First-principles data

At the rev-vdW-DF2 level, a 4-atom Co nucleus on low-cristobalite SiO2(101) covered with 4.9 Si-CH3 moieties per nm² (lowest-energy isomer identified, without surface reaction) (remark: the same calculation in r2SCAN+rVV10 missed its lab check; an atom lies within the surface; rests on an intact structure that is metastable against reacting with the surface) shows an energy cost of splitting off one atom as an isolated adatom of 3.21 eV.

At the r2SCAN+rVV10 level, 5-atom Ru nucleus on Ru(0001) (homoepitaxy) (lowest-energy isomer identified, without surface reaction) (remark: this method missed its lab check; a larger cell may hold a lower, longer shape) shows an energy cost of splitting off one atom as an isolated adatom of 0.95 eV.

According to DFT (PBEsol), a 3-atom Cu cluster on bare Si(100), with buckled dimers (p(2×2)) (lowest form found, unreacted with the surface) (remark: the same calculation in r2SCAN+rVV10 missed its lab check; may include a change of the surface itself; an atom lies within the surface) has an energy cost of splitting off one atom as an isolated adatom of 0.47 eV.

At the DFT (PBEsol) level, a 3-atom Mo cluster on monolayer MoTe2 (lowest form found, unreacted with the surface) (remark: the same calculation in r2SCAN+rVV10 missed its lab check; an atom lies within the surface; includes the cost of raising sunken adatoms to the surface; rests on an intact structure that is metastable against reacting with the surface; the flat form isn't level) shows an energy cost of splitting off one atom as an isolated adatom of 0.45 eV.

At the DFT (PBEsol) level, adsorbed Rh cluster of size n = 5 on Cu(100) (lowest-energy isomer identified, without surface reaction) (remark: the same calculation in r2SCAN+rVV10 missed its lab check; a larger cell may hold a lower, longer shape) shows an energy cost of splitting off one atom as an isolated adatom of 0.78 eV.